Calculated properties

compound  space group  case  theory  remark  result
rhombohedral Bi2 Cu1 O6 Ru1  R3, #146  pressurized to 4 GPa  optPBE-vdW  not the ground state  DOS within ~0.2 eV of E_F 0.391 states/eV per atom; electron spin polarization in an energy window around E_F 1.40 %; maximum site-projected spin moment 1.466 μB
monoclinic Al1 Ga3 N3 P1  Cm, #8  -  optB88-vdW  -  DOS within ~0.2 eV of E_F 0.031 states/eV per atom
cubic niobium(II) sulfide  Pm-3m, #221  -  HSE  -  DOS within ~0.2 eV of E_F 0.433 states/eV per atom
orthorhombic Ge3 Pd3 Ta1 Ti2  Amm2, #38  -  LDA  -  DOS within ~0.2 eV of E_F 0.494 states/eV per atom
NbWS4  C2/m  -  BEEF-vdW  -  DOS within ~0.2 eV of E_F 0.527 states/eV per atom
tetragonal Al5 Ir1 Rh4  P4/m, #83  -  WC  -  DOS within ~0.2 eV of E_F 0.294 states/eV per atom
tetragonal Mo4 Pd1 Si5  P4/mmm, #123  -  GGA-PBEsol  -  DOS within ~0.2 eV of E_F 0.793 states/eV per atom
tetragonal Al2 Au2 Sr1  I4/mmm, #139  -  WC  -  DOS within ~0.2 eV of E_F 0.501 states/eV per atom